[DFT (PBEsol)] ZrSiSe4 (P-4m2), at 0.5 GPa: DOS within ~0.2 eV of EF = 0.181 states/eV per atom